Computed values

r²SCAN+rVV10 run on otherwise hydrogen-covered silicon (110) surface, reaction F* + H* → HF(g) (recombinative desorption) at two top atoms that face each other across a trough (Ge-F and Ge-H), 1.25 nm² cell finished: zero-point correction to the activation barrier = 0.00 eV, zero-point correction to ΔE_rxn, to the separated products = -0.02 eV